1. Fe₅Pd₂Pt₂ [C2/m, monoclinic]: MACE-MPA-0 (machine-learned potential) volume 13.9 Å³ per atom